Relaxed structures from a DFT study of OH adsorbed on Mo(321) precovered with 3.0 (CH3)3CN per nm²

They can include metastable forms and reference structures, such as a clean host or a free molecule. Learned potentials proposed many of the starting structures, and made any amorphous part.

A slab (C20H46Mo99N5O), relaxed in rev-vdW-DF2 with the first 45 atoms held:
171
Lattice="13.6343 0 0 -5.9991 12.2436 0 0 0 27.5" pbc="T T F"
Mo 0 0 6
Mo 2.363 1.36 6
Mo 4.727 2.721 6
Mo 7.09 4.081 6
Mo 9.453 5.442 6
Mo -1.818 6.802 6
Mo 0.545 8.162 6
Mo 2.909 9.523 6
Mo 5.272 10.883 6
Mo 9.271 0.291 6.841
Mo 11.635 1.652 6.841
Mo 0.364 3.012 6.841
Mo 2.727 4.373 6.841
Mo 5.09 5.733 6.841
Mo 7.453 7.093 6.841
Mo -3.818 8.454 6.841
Mo -1.454 9.814 6.841
Mo 0.909 11.175 6.841
Mo 4.908 0.583 7.683
Mo 7.272 1.943 7.683
Mo 9.635 3.304 7.683
Mo -1.636 4.664 7.683
Mo 0.727 6.025 7.683
Mo 3.09 7.385 7.683
Mo 5.454 8.745 7.683
Mo 7.817 10.106 7.683
Mo -3.454 11.466 7.683
Mo 0.545 0.875 8.525
Mo 2.909 2.235 8.525
Mo 5.272 3.595 8.525
Mo 7.635 4.956 8.525
Mo 9.998 6.316 8.525
Mo -1.272 7.677 8.525
Mo 1.091 9.037 8.525
Mo 3.454 10.397 8.525
Mo 5.817 11.758 8.525
Mo 9.817 1.166 9.366
Mo 12.18 2.526 9.366
Mo 0.909 3.887 9.366
Mo 3.272 5.247 9.366
Mo 5.636 6.608 9.366
Mo 7.999 7.968 9.366
Mo -3.272 9.328 9.366
Mo -0.909 10.689 9.366
Mo 1.454 12.049 9.366
Mo 3.103 0.104 10.214
Mo 5.451 1.467 10.234
Mo 7.835 2.84 10.229
Mo 10.185 4.198 10.216
Mo -1.105 5.55 10.218
Mo 1.256 6.921 10.2
Mo 3.629 8.265 10.21
Mo 6.009 9.632 10.211
Mo -5.265 10.995 10.212
Mo 4.039 11.292 11.025
Mo 12.39 0.419 11.062
Mo 1.136 1.773 11.07
Mo 3.475 3.122 11.082
Mo 5.839 4.497 11.078
Mo 8.204 5.856 11.073
Mo -3.076 7.225 11.101
Mo -0.706 8.574 11.068
Mo 1.661 9.925 11.066
Mo 3.809 6.148 11.813
Mo 8.029 0.673 11.887
Mo 10.383 2.071 11.911
Mo -0.892 3.451 11.882
Mo 1.493 4.797 11.894
Mo 6.14 7.501 11.886
Mo 8.552 8.864 11.918
Mo -2.704 10.239 11.877
Mo -0.356 11.571 11.923
Mo 6.076 2.369 12.741
Mo -0.481 6.443 12.733
Mo 8.398 3.673 12.788
Mo 1.865 7.792 12.775
Mo 4.247 9.13 12.75
Mo 6.548 10.514 12.752
Mo -4.692 11.858 12.769
Mo 3.692 1.002 12.912
Mo 10.733 5.098 12.865
Mo 2.252 10.76 13.422
Mo 12.967 1.239 13.468
Mo 1.546 2.652 13.526
Mo 3.986 3.971 13.534
Mo 6.311 5.358 13.453
Mo 8.585 6.733 13.525
Mo 4.558 12.126 13.537
Mo -2.576 8.028 13.555
Mo -0.214 9.367 13.578
Mo 6.273 0.052 14.245
Mo 11.014 2.769 14.248
Mo -0.366 4.266 14.207
Mo 2.073 5.668 14.212
Mo 8.472 1.431 14.267
Mo -4.569 9.753 14.275
Mo -2.258 10.924 14.294
Mo 4.349 6.947 14.36
Mo 6.664 8.339 14.437
N 3.276 2.301 14.604
N 10.315 6.332 14.582
N 10.255 1.125 15.319
N -0.463 10.664 15.341
N 5.43 7.637 15.862
O 7.791 9.526 15.873
H 5.495 1.517 16.042
H 8.696 4.711 15.97
C 10.414 6.065 16.046
H 1.833 0.622 16.124
C 3.398 2.142 16.083
H 10.277 3.883 16.08
H -1.332 4.989 16.139
H -1.144 6.781 16.083
H 0.642 8.293 16.104
H 4.79 10.777 16.1
H -2.487 12.212 16.146
H 12.663 0.281 16.234
H 5.265 3.26 16.17
H 1.876 9.554 16.243
H 7.304 10.32 16.162
C 9.698 4.77 16.422
C 2.847 0.781 16.517
C 4.859 2.295 16.508
H 1.502 3.134 16.541
H 2.914 4.232 16.502
C -1.756 5.964 16.488
H -3.566 8.182 16.499
H 8.626 7.163 16.576
H 3.139 11.24 16.559
C 10.561 0.634 16.689
C 0.953 9.167 16.703
C -0.147 10.231 16.734
C 2.57 3.224 16.802
C 9.701 7.193 16.806
H -1.707 8.739 16.827
C 4.2 11.393 16.803
C 12.056 0.811 16.994
H 12.347 1.873 16.961
H 5.187 5.21 17.016
H 3.23 6.812 17.137
H 1.137 11.966 17.062
H 6.859 5.792 17.194
C 5.339 7.357 17.307
H 8.662 1.406 17.443
C -1.389 9.622 17.391
H -2.227 10.335 17.42
H 9.616 4.681 17.517
H 2.838 0.686 17.616
H 4.968 2.217 17.602
H -1.667 5.944 17.586
C 5.828 5.92 17.557
H 3.518 8.507 17.602
C 0.32 11.429 17.572
C 9.731 1.427 17.713
C 3.871 7.477 17.743
H 1.184 8.822 17.724
H -0.503 12.136 17.74
H 10.055 2.474 17.76
H 4.379 11.029 17.828
H 2.679 3.131 17.895
H 9.833 7.086 17.895
H 7.248 8.251 17.905
H 12.306 0.408 17.99
H 5.867 9.369 17.964
C 6.182 8.332 18.143
H -1.166 9.313 18.426
H 5.798 5.679 18.632
H 0.689 11.091 18.553
H 9.839 0.989 18.717
H 3.752 7.203 18.804
H 6.042 8.112 19.213

A slab (C20H46Mo99N5O), relaxed in rev-vdW-DF2 with the first 45 atoms held:
171
Lattice="13.6343 0 0 -5.9991 12.2436 0 0 0 27.5" pbc="T T F"
Mo 0 0 6
Mo 2.363 1.36 6
Mo 4.727 2.721 6
Mo 7.09 4.081 6
Mo 9.453 5.442 6
Mo -1.818 6.802 6
Mo 0.545 8.162 6
Mo 2.909 9.523 6
Mo 5.272 10.883 6
Mo 9.271 0.291 6.841
Mo 11.635 1.652 6.841
Mo 0.364 3.012 6.841
Mo 2.727 4.373 6.841
Mo 5.09 5.733 6.841
Mo 7.453 7.093 6.841
Mo -3.818 8.454 6.841
Mo -1.454 9.814 6.841
Mo 0.909 11.175 6.841
Mo 4.908 0.583 7.683
Mo 7.272 1.943 7.683
Mo 9.635 3.304 7.683
Mo -1.636 4.664 7.683
Mo 0.727 6.025 7.683
Mo 3.09 7.385 7.683
Mo 5.454 8.745 7.683
Mo 7.817 10.106 7.683
Mo -3.454 11.466 7.683
Mo 0.545 0.875 8.525
Mo 2.909 2.235 8.525
Mo 5.272 3.595 8.525
Mo 7.635 4.956 8.525
Mo 9.998 6.316 8.525
Mo -1.272 7.677 8.525
Mo 1.091 9.037 8.525
Mo 3.454 10.397 8.525
Mo 5.817 11.758 8.525
Mo 9.817 1.166 9.366
Mo 12.18 2.526 9.366
Mo 0.909 3.887 9.366
Mo 3.272 5.247 9.366
Mo 5.636 6.608 9.366
Mo 7.999 7.968 9.366
Mo -3.272 9.328 9.366
Mo -0.909 10.689 9.366
Mo 1.454 12.049 9.366
Mo 3.099 0.108 10.215
Mo 5.465 1.474 10.22
Mo 7.836 2.846 10.233
Mo 10.194 4.202 10.22
Mo -1.093 5.548 10.239
Mo 1.264 6.92 10.217
Mo 3.627 8.269 10.211
Mo 6 9.633 10.213
Mo -5.274 10.99 10.202
Mo 1.133 1.774 11.034
Mo 4.029 11.297 11.032
Mo 12.381 0.414 11.059
Mo 3.476 3.118 11.069
Mo 5.851 4.498 11.066
Mo 8.205 5.862 11.071
Mo -3.062 7.222 11.104
Mo -0.705 8.573 11.078
Mo 1.655 9.922 11.08
Mo 3.809 6.127 11.84
Mo 8.022 0.686 11.898
Mo 10.376 2.08 11.906
Mo -0.873 3.415 11.892
Mo 1.471 4.771 11.918
Mo 6.132 7.497 11.888
Mo 8.549 8.869 11.908
Mo -2.709 10.225 11.867
Mo -0.348 11.569 11.918
Mo 6.539 10.507 12.747
Mo -4.713 11.886 12.738
Mo 3.673 0.99 12.78
Mo 6.034 2.364 12.767
Mo 8.394 3.678 12.788
Mo -0.444 6.425 12.788
Mo 1.859 7.81 12.788
Mo 4.226 9.124 12.754
Mo 10.749 5.117 12.858
Mo 12.968 1.254 13.448
Mo 2.241 10.761 13.444
Mo 4.055 4.001 13.459
Mo 6.338 5.382 13.458
Mo 8.586 6.745 13.529
Mo -2.57 8.03 13.547
Mo 4.533 12.121 13.538
Mo 1.647 2.604 13.564
Mo -0.238 9.392 13.601
Mo 6.239 0.087 14.245
Mo 10.991 2.784 14.226
Mo 2.104 5.558 14.229
Mo -2.312 11.016 14.238
Mo 8.46 1.444 14.279
Mo -0.403 4.184 14.3
Mo -4.576 9.758 14.251
Mo 4.348 6.989 14.369
Mo 6.684 8.375 14.442
N 10.32 6.343 14.58
N 10.293 1.141 15.306
N 1.415 3.857 15.314
N -0.585 10.762 15.337
H 9.591 4.024 15.888
N 5.409 7.74 15.855
O 7.868 9.453 15.901
H 12.803 0.466 16.026
H 3.82 2.742 15.994
H -1.668 4.513 16.039
C 10.427 6.045 16.036
H -1.022 6.233 15.953
H 5.814 11.228 15.976
H 1.743 1.297 16.24
H 8.39 5.285 16.161
H 7.417 10.227 16.286
C 9.412 4.972 16.432
C -1.792 5.577 16.393
H -0.869 8.309 16.374
H 3.799 4.449 16.529
H -2.899 8.144 16.529
C 6.018 12.144 16.558
C 10.728 0.721 16.666
C 1.865 3.437 16.672
C 3.399 3.444 16.739
H 9.056 7.604 16.703
H 0.813 8.796 16.656
H -2.803 10.195 16.728
H 3.433 11.228 16.668
C -0.612 10.429 16.786
C -3.532 7.306 16.85
H 0.272 1.993 16.969
C 1.369 2.02 16.986
H 3.289 6.614 16.974
C -0.227 8.96 16.984
H 11.731 2.607 17.113
H 5.654 5.453 17.212
H 1.398 11.069 17.214
C 5.211 7.593 17.304
H 3.173 8.364 17.287
C -2.028 10.727 17.312
H -2.235 11.809 17.251
C 3.637 12.108 17.3
H 6.186 0.129 17.37
H 8.712 0.454 17.388
H 1.513 5.452 17.448
H 9.457 4.774 17.515
H -1.642 5.535 17.483
C 0.382 11.301 17.547
C 10.97 1.946 17.558
H 7.05 6.478 17.622
C 3.705 7.443 17.574
H 6.399 11.878 17.56
H 10.041 2.518 17.686
H 3.755 3.133 17.736
C 1.289 4.408 17.713
H 5.239 9.726 17.719
H 0.197 4.296 17.776
C 5.97 6.341 17.778
H -3.362 7.129 17.925
H 1.711 1.703 17.985
H -0.316 8.659 18.041
H 6.813 8.913 17.985
C 5.724 8.811 18.083
H 3.927 11.766 18.307
H -2.139 10.414 18.363
H 11.325 1.633 18.552
H 3.505 7.23 18.637
H 0.319 11.111 18.631
H 1.711 4.203 18.71
H 5.793 6.163 18.851
H 5.483 8.697 19.152

A slab (C20H46Mo99N5O), relaxed in rev-vdW-DF2 with the first 45 atoms held:
171
Lattice="13.6343 0 0 -5.9991 12.2436 0 0 0 27.5" pbc="T T F"
Mo 0 0 6
Mo 2.363 1.36 6
Mo 4.727 2.721 6
Mo 7.09 4.081 6
Mo 9.453 5.442 6
Mo -1.818 6.802 6
Mo 0.545 8.162 6
Mo 2.909 9.523 6
Mo 5.272 10.883 6
Mo 9.271 0.291 6.841
Mo 11.635 1.652 6.841
Mo 0.364 3.012 6.841
Mo 2.727 4.373 6.841
Mo 5.09 5.733 6.841
Mo 7.453 7.093 6.841
Mo -3.818 8.454 6.841
Mo -1.454 9.814 6.841
Mo 0.909 11.175 6.841
Mo 4.908 0.583 7.683
Mo 7.272 1.943 7.683
Mo 9.635 3.304 7.683
Mo -1.636 4.664 7.683
Mo 0.727 6.025 7.683
Mo 3.09 7.385 7.683
Mo 5.454 8.745 7.683
Mo 7.817 10.106 7.683
Mo -3.454 11.466 7.683
Mo 0.545 0.875 8.525
Mo 2.909 2.235 8.525
Mo 5.272 3.595 8.525
Mo 7.635 4.956 8.525
Mo 9.998 6.316 8.525
Mo -1.272 7.677 8.525
Mo 1.091 9.037 8.525
Mo 3.454 10.397 8.525
Mo 5.817 11.758 8.525
Mo 9.817 1.166 9.366
Mo 12.18 2.526 9.366
Mo 0.909 3.887 9.366
Mo 3.272 5.247 9.366
Mo 5.636 6.608 9.366
Mo 7.999 7.968 9.366
Mo -3.272 9.328 9.366
Mo -0.909 10.689 9.366
Mo 1.454 12.049 9.366
Mo 3.099 0.108 10.216
Mo 5.464 1.475 10.218
Mo 7.837 2.846 10.232
Mo 10.195 4.202 10.222
Mo -1.094 5.545 10.241
Mo 1.264 6.92 10.218
Mo 3.626 8.269 10.211
Mo 6 9.633 10.213
Mo -5.273 10.99 10.202
Mo 1.133 1.773 11.036
Mo 4.029 11.297 11.032
Mo 12.381 0.413 11.06
Mo 3.474 3.118 11.067
Mo 5.85 4.5 11.065
Mo 8.206 5.862 11.071
Mo -3.063 7.221 11.105
Mo -0.706 8.57 11.073
Mo 1.655 9.921 11.079
Mo 3.808 6.128 11.841
Mo 8.02 0.684 11.894
Mo 10.376 2.081 11.91
Mo -0.876 3.411 11.897
Mo 1.471 4.771 11.917
Mo 6.131 7.499 11.885
Mo 8.55 8.871 11.909
Mo -2.708 10.223 11.873
Mo -0.351 11.572 11.908
Mo 6.54 10.509 12.744
Mo -4.71 11.886 12.743
Mo 3.67 0.989 12.785
Mo 6.03 2.372 12.759
Mo 8.394 3.678 12.787
Mo -0.447 6.423 12.789
Mo 1.856 7.807 12.786
Mo 4.225 9.124 12.756
Mo 10.75 5.115 12.873
Mo 2.24 10.759 13.443
Mo 12.966 1.25 13.45
Mo 4.051 4.002 13.458
Mo 6.337 5.381 13.457
Mo 8.58 6.75 13.522
Mo -2.569 8.03 13.548
Mo 4.531 12.123 13.537
Mo 1.653 2.602 13.567
Mo -0.236 9.392 13.594
Mo 6.229 0.103 14.222
Mo 10.992 2.782 14.244
Mo 2.101 5.555 14.23
Mo -2.314 11.009 14.247
Mo 8.455 1.446 14.272
Mo -0.402 4.168 14.294
Mo -4.568 9.769 14.263
Mo 4.351 6.985 14.367
Mo 6.685 8.378 14.438
N 10.302 6.346 14.58
N 10.264 1.126 15.315
N 1.401 3.86 15.318
N -0.558 10.729 15.306
N 5.443 7.692 15.854
O 7.845 9.488 15.89
H 9.935 3.938 15.959
C 10.378 6.081 16.044
H 5.881 11.276 15.953
H 12.778 0.567 16.081
H 3.755 2.667 16.056
H -1.478 4.842 16.119
H 8.502 4.968 16.058
H -1.128 6.624 16.085
H 1.615 1.318 16.313
H 7.392 10.266 16.264
C 9.537 4.863 16.42
H 1.8 10.139 16.409
H 3.792 4.394 16.51
C -1.807 5.853 16.479
H -3.406 8.219 16.467
H 0.814 8.67 16.507
H 8.706 7.341 16.617
H 3.575 11.051 16.561
C 6.019 12.179 16.573
C 10.673 0.665 16.671
C 1.825 3.461 16.69
C 3.357 3.414 16.767
C 9.785 7.274 16.806
C -0.316 10.511 16.755
H -1.55 8.748 16.947
C 0.955 9.677 16.936
H 6.587 0.254 16.956
H 0.174 2.096 17.026
C 1.272 2.075 17.04
H 3.335 6.577 16.99
H 5.647 5.346 17.12
H 11.519 2.597 17.244
H -2.442 10.274 17.206
C 3.639 11.928 17.222
H 4.851 0.191 17.35
H 8.647 0.157 17.274
C 5.286 7.494 17.303
H 1.533 5.51 17.407
H 3.272 8.316 17.367
C -1.485 9.752 17.383
C -0.196 11.885 17.436
H 9.536 4.714 17.511
H 7.091 6.295 17.536
C 10.796 1.858 17.628
H -1.72 5.811 17.577
C 3.785 7.374 17.608
H 6.391 11.899 17.574
C 1.274 4.481 17.699
C 6.011 6.199 17.711
H 9.823 2.354 17.75
H 3.697 3.141 17.779
H 0.179 4.408 17.757
H 5.388 9.61 17.791
H 9.949 7.172 17.891
H 1.602 1.771 18.047
H 6.945 8.748 17.974
H 1.215 9.574 18.003
C 5.858 8.668 18.108
H 3.915 11.588 18.234
H -1.344 9.652 18.471
H 0.055 11.781 18.503
H 11.14 1.52 18.618
H 1.683 4.292 18.704
H 3.606 7.127 18.667
H 5.85 5.987 18.78
H 5.647 8.523 19.179

A slab (C20H45Mo99N5), relaxed in rev-vdW-DF2 with the first 45 atoms held:
169
Lattice="13.6343 0 0 -5.9991 12.2436 0 0 0 27.5" pbc="T T F"
Mo 0 0 6
Mo 2.363 1.36 6
Mo 4.727 2.721 6
Mo 7.09 4.081 6
Mo 9.453 5.442 6
Mo -1.818 6.802 6
Mo 0.545 8.162 6
Mo 2.909 9.523 6
Mo 5.272 10.883 6
Mo 9.271 0.291 6.841
Mo 11.635 1.652 6.841
Mo 0.364 3.012 6.841
Mo 2.727 4.373 6.841
Mo 5.09 5.733 6.841
Mo 7.453 7.093 6.841
Mo -3.818 8.454 6.841
Mo -1.454 9.814 6.841
Mo 0.909 11.175 6.841
Mo 4.908 0.583 7.683
Mo 7.272 1.943 7.683
Mo 9.635 3.304 7.683
Mo -1.636 4.664 7.683
Mo 0.727 6.025 7.683
Mo 3.09 7.385 7.683
Mo 5.454 8.745 7.683
Mo 7.817 10.106 7.683
Mo -3.454 11.466 7.683
Mo 0.545 0.875 8.525
Mo 2.909 2.235 8.525
Mo 5.272 3.595 8.525
Mo 7.635 4.956 8.525
Mo 9.998 6.316 8.525
Mo -1.272 7.677 8.525
Mo 1.091 9.037 8.525
Mo 3.454 10.397 8.525
Mo 5.817 11.758 8.525
Mo 9.817 1.166 9.366
Mo 12.18 2.526 9.366
Mo 0.909 3.887 9.366
Mo 3.272 5.247 9.366
Mo 5.636 6.608 9.366
Mo 7.999 7.968 9.366
Mo -3.272 9.328 9.366
Mo -0.909 10.689 9.366
Mo 1.454 12.049 9.366
Mo 3.099 0.109 10.222
Mo 5.464 1.477 10.22
Mo 7.838 2.842 10.229
Mo 10.199 4.197 10.219
Mo -1.09 5.543 10.238
Mo 1.267 6.92 10.217
Mo 3.631 8.268 10.211
Mo 6.003 9.638 10.212
Mo -5.273 10.994 10.201
Mo 1.133 1.772 11.04
Mo 4.028 11.3 11.03
Mo 12.379 0.416 11.062
Mo 3.473 3.119 11.07
Mo 5.852 4.505 11.068
Mo 8.211 5.857 11.066
Mo -3.057 7.216 11.097
Mo -0.705 8.572 11.072
Mo 1.654 9.922 11.08
Mo 8.019 0.686 11.898
Mo 10.382 2.08 11.911
Mo -0.868 3.412 11.902
Mo 1.477 4.776 11.915
Mo 3.814 6.129 11.85
Mo 6.157 7.515 11.899
Mo 8.567 8.876 11.899
Mo -2.713 10.221 11.888
Mo -0.354 11.572 11.912
Mo 4.208 9.146 12.742
Mo -4.713 11.901 12.746
Mo 3.662 0.991 12.789
Mo 6.024 2.373 12.758
Mo 8.395 3.679 12.787
Mo -0.444 6.424 12.789
Mo 1.857 7.817 12.785
Mo 6.541 10.54 12.753
Mo 10.758 5.112 12.876
Mo 2.236 10.767 13.444
Mo 12.974 1.259 13.464
Mo 4.059 4.003 13.466
Mo 6.354 5.352 13.461
Mo 8.606 6.728 13.516
Mo -2.549 8.009 13.54
Mo 4.527 12.132 13.536
Mo 1.656 2.618 13.575
Mo -0.239 9.394 13.596
Mo 6.213 0.105 14.22
Mo 10.99 2.796 14.241
Mo 2.111 5.587 14.238
Mo -4.61 9.715 14.222
Mo 8.45 1.45 14.273
Mo -0.393 4.18 14.299
Mo 4.339 6.976 14.349
Mo 6.695 8.364 14.319
Mo -2.344 10.993 14.252
N 10.318 6.341 14.585
N 10.269 1.13 15.301
N 1.422 3.882 15.315
N -0.574 10.729 15.299
N 5.519 7.703 15.79
H 6.189 11.446 15.939
H 12.801 0.873 16.036
H 9.951 3.97 15.995
H 3.688 2.512 16.062
H 8.505 4.984 16.071
C 10.374 6.112 16.055
H -1.14 6.679 16.125
H -1.467 4.898 16.155
H 3.908 4.264 16.342
C 9.538 4.895 16.444
H -3.397 8.26 16.441
H 1.817 10.14 16.359
H 3.819 10.951 16.422
C 12.153 0.127 16.536
H 1.438 1.422 16.503
C -1.815 5.902 16.514
H 8.693 7.393 16.521
H 0.825 8.674 16.467
C 10.72 0.664 16.643
C 3.398 3.356 16.712
C 1.875 3.549 16.696
C -0.29 10.523 16.745
C 9.763 7.325 16.775
H 6.672 0.243 16.911
C 0.977 9.678 16.898
H -1.545 8.782 17.002
C 3.804 11.788 17.138
C 1.208 2.26 17.182
H 0.117 2.388 17.218
H 2.77 12.15 17.23
H 4.939 0.235 17.331
H 11.354 2.638 17.332
H 5.431 5.498 17.333
H 1.87 5.661 17.251
H 3.391 7.03 17.27
C 5.466 7.678 17.257
H -2.405 10.327 17.26
H 7.061 6.2 17.445
H 3.601 8.794 17.354
C -1.452 9.792 17.418
C -0.124 11.902 17.407
H 9.531 4.757 17.537
H 7.349 8.759 17.527
H 5.902 9.793 17.503
H 6.588 12.169 17.53
C 10.675 1.827 17.642
C 1.482 4.702 17.631
H -1.745 5.865 17.613
H 9.656 2.236 17.715
H 3.763 3.151 17.732
H 0.389 4.784 17.706
C 4.005 7.835 17.703
C 6.015 6.33 17.754
C 6.298 8.828 17.843
H 9.866 7.239 17.868
H 1.256 9.568 17.959
H 4.132 11.416 18.122
H 1.56 2 18.193
H -1.28 9.707 18.503
H 0.142 11.802 18.472
H 10.985 1.484 18.642
H 1.888 4.543 18.643
H 3.916 7.788 18.8
H 5.967 6.276 18.854
H 6.266 8.806 18.945
